First-principles data

According to r²SCAN, zinc-blende ZnS (space group F-43m) (+1.6% biaxial strain in the (001) plane) has an effective mass of electrons of 0.19 m_e. Experimentally, unstrained ZnS (zincblende, F-43m) has an electron mass of 0.34 m_e (average mass at zone centre).

According to DFT-LDA, MgSSeZn (space group P3m1) (at 1.5 GPa) has an effective mass of electrons of 0.17 m_e.

According to GGA-PBEsol, tetragonal rutile O2Sn has an effective mass of electrons of 0.17 m_e. Experimentally, it has an electron mass of 0.3 m_e (density-of-states).

According to DFT-LDA, wurtzite CdSe (space group P63mc) has an effective mass of electrons of 0.05 m_e. Experimentally, it has an electron mass of 0.13 m_e (mean value).

According to DFT-LDA, zinc-blende BP (space group F-43m) (at 2 GPa) has an effective mass of electrons of 0.31 m_e. In the lab, BP (zincblende, F-43m) at ambient pressure shows an electron mass of 0.67 m_e (300 K).

According to DFT-LDA, CdS2Zn (space group P-4m2) (on the lattice of CdZnSe2) has an effective mass of electrons of 0.11 m_e.

According to GGA-PBEsol, BGaNP (space group P3m1) (+1.5% biaxial strain in the (0001) plane) has an effective mass of electrons of 0.23 m_e.

According to GLLB-SC, 3R-AgInO2 has an effective mass of electrons of 0.33 m_e.

At the DFT-LDA level, Cs2AgSbCl6 double perovskite (space group Fm-3m) (at 2 GPa) shows an effective mass of electrons of 0.34 m_e.

At the GGA-PBEsol level, Li2O (space group Fm-3m) (+1% biaxial strain in the (001) plane) (remark: doubtful) shows an effective mass of electrons of 0.51 m_e.

According to GGA-PBEsol, Al2GaN3 (space group I4/mmm) (-1.5% biaxial strain in the (100) plane) has an effective mass of electrons of 0.46 m_e.

At the GGA-PBEsol level, KPSn (space group P63mc) (remark: doubtful) shows an effective mass of electrons of 0.31 m_e.

At the GGA-PBEsol level, As4MgNa4Zn3 (space group I-42m) shows an effective mass of electrons of 0.06 m_e.

At the GGA-PBEsol level, 3C-CSi (-2.4% uniaxial strain along [110], other dimensions held) shows an effective mass of electrons of 0.29 m_e. When unstrained CSi (3C, F-43m) is measured, the electron mass is 0.32 m_e (conductivity).

According to GGA-PBE, AsB3N2 (space group I-4m2) has an effective mass of electrons of 0.29 m_e.

According to PBEsol+D3(BJ), AlB2N3 (space group I-4m2) (+0.5% biaxial strain in the (100) plane) has an effective mass of electrons of 0.42 m_e.